Calculated properties

Q: What does r2SCAN+rVV10 give for LaGa₂(0001) (P6/mmm) on a BP(111)B (F4̄3m) substrate (remark: this method failed a lab check: work of separation)?
A: The W_sep is 2.78 J/m2.

Task: estimate the r2SCAN+rVV10 result for P6422 TaSi2(10-11) on Pnma Ca2Ge(001) (remark: this method failed a lab check: work of separation).
Answer: W_sep 1.95 J/m2

Task: estimate the r2SCAN+rVV10 result for LiO(0001) (P6₃/mmc) on a SiO₂(101̄0) (P3₂21) substrate.
Answer: shortest interatomic distance across the interface 1.60 angstrom

Task: estimate the r2SCAN+rVV10 result for SiGe(110) (F4̄3m) on a DyNiSb(110) (F4̄3m) substrate.
Answer: W_sep 2.04 J/m2, shortest interatomic distance across the interface 2.26 angstrom and potential step due to the interface dipole 1.38 eV